HfCoNiSi2 [I-4m2]; r2SCAN meta-GGA; electronic density of states near the Fermi level (within about 0.4 eV) 0.411 states/eV per atom; spin polarisation in the vicinity of the Fermi level 4.46 %; maximum site-projected spin moment 0.839 μB
PbSiGe2 [P3m1], neutral Pb antisite on the Ge site (PbGe) (next to 3 Ge and 1 Si), 36 atoms/cell; GGA-PBE; electronic density of states near the Fermi level (within about 0.4 eV) 0.145 states/eV per atom